Computed values

Within r2SCAN on HSE06 geometries, a Fe dopant on an In site in zinc-blende InP (charge -1, spin 2, about D2d symmetry, nucleus: Fe with 4 P at 2.43 Å, part of the defect and with the most spin) (remark: transition-metal guests' couplings missed their lab check; the orbital term is left out, and may be large) is found to have an A_iso(⁵⁷Fe) of -5.55 MHz and an axial component T of the ⁵⁷Fe hyperfine tensor (A∥ = a_iso + 2T) of 4.57 MHz. Be and Ge co-doped wurtzite GaN (4.17% and 4.17% of cation sites, respectively) (fully relaxed, single Ga44Be2Ge2N48 SQS, single domain) was studied in DFT (r2SCAN) (remark: the same calculation in r2SCAN+rVV10 missed its lab check), where its 33 component of the piezoelectric strain tensor d equals 2.3 pm/V, its 31 component of the piezoelectric strain tensor d equals -1.2 pm/V, its 15 component of the piezoelectric strain tensor d equals -2.6 pm/V and its d33,f piezo coefficient of a clamped thin film (c-axis direction) equals 1.70 pm/V. aqueous Si-O scission with HF2⁻ as the etching species (SiF3-OSiH3 cluster for SiO2) (2 additional explicit water molecules, 1 M etchant, associative mechanism) was studied in LC-ωPBE-D3(BJ)/SMD//B3LYP-D4 (remark: this method missed its lab check; rough, as its top isn't a saddle), where its Gibbs free energy of activation ΔG‡ at 25 °C for the greatest climb from the reactants or any previously reached minimum equals 30.8 kJ/mol and its log10(k_Eyring/s⁻¹) per bond at 25 °C with 1 mol/L etchant equals 7.4. Within rev-vdW-DF2, the reaction Si2Cl6* → SiCl2SiCl3* + Cl* on Ni/Si-terminated NiSi(111) precovered with 1.9 Me-amd per nm² (1.54 nm² cell, Me-amd: N,N'-dimethylacetamidinate) (remark: this method missed its lab check on clean surfaces' barriers; the search may have missed a lower arrangement of the layer; the clean surface's cell may differ in width) is found to have an ETS(covered) − ETS(clean), both relative to the gas phase of -0.03 eV.